Calculated properties

Li2BeTiO4 (space group Pc, monoclinic) was studied in DFT-r2SCAN (remark: the crystal is unstable), where its oxidation limit against Li equals 3.41 V, its reduction limit against Li equals 1.40 V and its width of the voltage window against Li equals 2.00 V.
Within DFT-r2SCAN, Li4TiO4 (space group Cmcm) is found to have an oxidation limit against Li of 2.97 V, a reduction limit against Li of 0.17 V, a capacity for Li of the first step of oxidation of 96 mAh/g, a capacity for Li of the first step of reduction of 576 mAh/g and a width of the voltage window against Li of 2.80 V.
Li2MgW2O8 (space group P-1, triclinic) was studied in DFT-r2SCAN, where its oxidation limit against Li equals 3.88 V, its reduction limit against Li equals 1.81 V, its capacity for Li of the first step of oxidation equals 50 mAh/g and its capacity for Li of the first step of reduction equals 181 mAh/g.
lithium metagermanate (Li2GeO3) (space group Cmc2_1, orthorhombic) was studied in DFT-r2SCAN, where its oxidation limit against Li equals 3.65 V, its capacity for Li of the first step of oxidation equals 239 mAh/g and its capacity for Li of the first step of reduction equals 199 mAh/g.